First-principles data

Compound, Space group, System, Functional, Surface energy [J/m^2]
lanthanum orthoniobate(001), "I41/a, No. 88", 11.7 Å film, PBE, 0.62
iron palladium(11-20), "R-3m, No. 166", 8.0 Å film, PBEsol, 2.03
gamma-TiAl, P4/mmm, "(110) surface, 9.9 Å film", EAM (force field), 1.18
AuCuBi, P4/nmm, "(100) surface, 10.5 Å film", PBEsol, 0.77